First-principles data

the gas-phase dissociative ionization e⁻ + Ir(OMe)3 → Ir(OMe)2 + OCH3⁺ (rearranged) + 2 e⁻ by B2GP-PLYP-D3(BJ)//ωB97X-D3(BJ) (remark: not checked against measurements; a ground state's spin is unsure) → 0 K thermochemical threshold energy 10.01 eV
one Rh atom incorporated in the a-SiC:H network with 42% H, charge state -1, E_F at midgap, averaged over the lowest-energy site of each cell by r2SCAN+rVV10 on r2SCAN geometries (remark: not checked against measurements; the glass is a bond-switching model) → solution energy with bulk rhodium as the reference state 0.50 eV, solution energy relative to a free Rh atom -5.29 eV
(0001) face of beta-Si3N4 bearing 6.0 NH2 and 6.0 NH species per square nanometre, C atom (in C7H14HfN3; bonded to 3 H and N; one of 2 alike) of the adsorbed product of the step N-Hf(C5H5)(NMe2)2* + N2H4 → N-Hf(C5H5)(NMe2)(NHNH2)* + HNMe2 (earlier: HfCp(NMe2)3 binds at N-H and loses NMe2 as HNMe2), θ = 0.67 nm⁻² by r2SCAN ΔSCF on r2SCAN+rVV10 geometries (remark: not checked against measurements; the product may have lower forms) → C 1s core-level shift (CLS) from the C site with 3 H and one N as bonded neighbors in gas-phase Hf(C5H5)(NMe2)3 -1.13 eV, initial-state term of the carbon 1s core-level shift (CLS), taking carbon bonded to 3 H and N in an isolated (C₅H₅)Hf[N(CH₃)₂]₃ molecule as zero -0.43 eV, C 1s final-state shift with respect to C bonded to 3 H and N in the free HfCp(NMe2)3 molecule -0.70 eV
alpha-Al2O3 (R-3c, no. 167), rhodium interstitial (Rh_i), overall spin moment 0 μB when the defect charge is +3, 1 μB when it is +2, metastable arrangement when it is +3 by DD-r2SCAN → configuration-coordinate difference ΔQ between the q = +3 and q = +2 equilibrium geometries 1.48 amu^½ Å, maximum atomic displacement between charge states +3 and +2 0.18 Å
hydroxylated (111) surface of bixbyite-type Y2O3 with a bridging OH coverage of 3.1 nm⁻², surface Y atom (bonded to 6 O, and to Cl of the adsorbate; 1.2 Å below the adsorbate-free surface's top heavy atom) beside the adsorbed product of the step O-H* + HfCl4 → O-HfCl3* + HCl, θ = 0.52 nm⁻² by HSE06 ΔSCF on r2SCAN+rVV10 geometries (remark: its lab check passed, but had no case like this; its calibration, in a metal, may not carry over; the product may have lower forms; less sure for a transition metal in a compound) → Y 3d5/2 core ionization energy (relative to the vacuum level of the surface with no adsorbate, calibrated using one experimental peak) 160.79 eV
the reaction CpH* → (Cp)* + H* on Si-terminated IrSi(011) (axes b < a < c) by r2SCAN+rVV10//rev-vdW-DF2 (remark: the same calculation in rev-vdW-DF2 missed its lab check) → E_TS − E_IS, with the adsorbed reactant as initial state 1.04 eV, transition-state energy referenced to the vapour-phase reactant -1.23 eV
single hydrogen atom on the (0001) face of ruthenium by RPBE (remark: not checked against measurements) → E_ads (vs. isolated atom, negative = bound) -2.781 eV
hydroxylated m-ZrO2(-111) with 4.5 bridging OH/nm², reaction C4H12NOSi* + H2O → C4H13NOSi + OH* at a full inhibitor layer of bis(dimethylamino)dimethylsilane (bound by SiMe2(NMe2)2 + H* → SiC4H12N* + C2H7N; 2.3 per nm²), in-plane cell area 1.33 nm², pressure of the gas 10 Pa by transition-state theory on ωB97M-V//r2SCAN+rVV10 (remark: r2SCAN+rVV10 missed its lab check on layers' densities and losses; a higher saddle may lie on the way) → log10 of the net rate per site in s⁻¹ at 150 °C, ignoring competing reactions -7.5, log10 of the net rate per site in s⁻¹ at 250 °C, ignoring competing reactions -5.4, log10 of the net rate per site in s⁻¹ at 350 °C, ignoring competing reactions -4.4, log10 of the net rate per site in s⁻¹ at 450 °C, ignoring competing reactions -3.7